| Compound | Case | Method | Remark | Result |
|---|---|---|---|---|
| amorphous oxide with a metal composition of In:Ga:Zn = 3:2:1 | Ga atom (neighbours O at 1.84, 1.85, 1.85 and 1.86 Å; nearest metal Ga at 2.98 Å), quenched sample no. 4, free of defects | r2SCAN ΔSCF | not checked against measurements; a learned potential made the glass | Ga 2p core-level shift (CLS) from the mean Ga binding energy in the pristine film -0.21 eV |
| low-density amorphous structure of InGaZnO4 at 5.24 grams per cubic centimetre | metal with a share of the trapped electrons at an O vacancy (charge 0) | r2SCAN ΔSCF | not checked against measurements; a learned potential made the glass; some sites aren't minima in HSE06; some sites include a lasting rearrangement of the glass | Ga 2p XPS binding-energy shift from the element's average in the defect-free film (mean over 26 Ga-occupied sites) -0.34 eV; minimum Ga 2p core-level shift (CLS) across 26 Ga sites, referenced to the mean Ga binding energy in the defect-free film -0.69 eV; E_b(Ga 2p, highest of 26 Ga sites) − E_b(Ga 2p, defect-free film mean) 0.16 eV; site-to-site variation (1σ) in the Ga 2p core-level shift across the 26 sites where the atom in question is Ga 0.24 eV |
| amorphous Ga-Zn oxide (Ga:Zn = 1:1) | Ga atom (neighbours O at 1.81, 1.82 and 1.93 Å; H at 1.65 Å; nearest metal Zn at 3.00 Å; 1.65 Å from the defect) at an O vacancy holding two H (charge +2; as one H on metal and a hydroxyl; the missing O was bonded to 1 Ga and 2 Zn; nearest metals Ga at 1.7 Å, Zn at 2.1 Å, Zn at 2.1 Å, Zn at 2.9 Å and Zn at 3.8 Å) | LAK ΔSCF on r2SCAN geometries | not checked against measurements; a learned potential made the glass; without the cell's charged background, about 0.2 eV higher per unit of positive charge | Ga 2p core-level shift (CLS) from the mean Ga binding energy in the pristine film 0.56 eV |
| amorphous In-Ga oxide (In:Ga = 1:2) | Ga atom (neighbours O at 1.83, 1.89 and 1.90 Å; H at 1.57 Å; nearest metal Ga at 3.12 Å; 1.57 Å from the defect) at interstitial H (charge -1; as H on metal; nearest metals Ga at 1.6 Å, Ga at 2.2 Å, Ga at 2.6 Å, In at 2.8 Å and Ga at 3.1 Å) | r2SCAN ΔSCF | not checked against measurements; a learned potential made the glass; usually not the lowest form at this charge; without the cell's charged background, about 0.2 eV higher per unit of positive charge | Ga 2p core-level shift (CLS) from the mean Ga binding energy in the pristine film -0.55 eV |
| amorphous oxide with a metal composition of In:Ga:Zn = 1:2:1 | Ga atom (neighbours O at 1.79, 1.84 and 1.91 Å; H at 1.61 Å; nearest metal Ga at 2.82 Å; 1.61 Å from the defect) at an O vacancy holding one H (charge +1; as H on metal; the missing O was bonded to 1 In and 2 Ga; nearest metals Ga at 1.9 Å, In at 2.1 Å, Ga at 2.4 Å, Zn at 2.8 Å and In at 3.6 Å) | HSE06 ΔSCF on r2SCAN geometries | not checked against measurements; a learned potential made the glass; without the cell's charged background, about 0.2 eV higher per unit of positive charge | Ga 2p core-level shift (CLS) from the mean Ga binding energy in the pristine film 0.37 eV |
| SiO2/GaN stack with interfaces on the polar GaN faces | Ga atom (bonded to 1 F at 1.77 Å and 3 N at 1.93 to 1.96 Å; bonded to the added F; 0.8 Å into the GaN from the interface at the Ga face (0001) of GaN) at an O vacancy with added 2 F (charge 0; 0.9 Å into the amorphous SiO2 from the interface at the Ga face (0001) of GaN) in a stack | r2SCAN ΔSCF on HSE06 geometries | atoms' shifts narrowly missed their lab check; one small model of the interface | Ga 2p core-level shift relative to the mean binding energy inside defect-free GaN -0.02 eV |
| Al2SiO5 on (0001) GaN | Ga atom (bonded to 1 H at 1.78 Å and 4 N at 1.97 to 2.02 Å; bonded to the added H; 4.2 Å into the GaN from the interface at the N face (000-1) of GaN) at interstitial H (charge -1; 4.9 Å into the GaN from the interface at the N face (000-1) of GaN) in a stack | r2SCAN ΔSCF on HSE06 geometries | atoms' shifts narrowly missed their lab check; one small model of the interface | Ga 2p core-level shift relative to the same atom in the defect-free structure -0.77 eV |
| amorphous oxide of Ga and Zn in the atomic ratio 5:1 | Ga atom (with a share of the trapped electrons; neighbours O at 1.86, 1.90 and 1.94 Å; nearest metal Ga at 2.48 Å; 3.92 Å from the defect) at interstitial H (charge -1; as a hydroxyl; nearest metals Ga at 2.4 Å, Ga at 2.5 Å, Ga at 2.5 Å, Ga at 2.7 Å and Ga at 2.9 Å) | LAK ΔSCF on r2SCAN geometries | not checked against measurements; a learned potential made the glass; metals trap two of the electrons; includes a lasting rearrangement of the glass; without the cell's charged background, about 0.2 eV higher per unit of positive charge | Ga 2p core-level shift (CLS) from the mean Ga binding energy in the pristine film -0.22 eV |